Formula & Space group & Functional & Unit-cell parameter a [Å] & Lattice parameter c [Å] & lab value \\
\hline
rutile MgF$_2$ & P4$_2$/mnm & SCAN & 4.597 & 3.026 & a = 4.623, c = 3.052 Å (tetragonal, 298 K) \\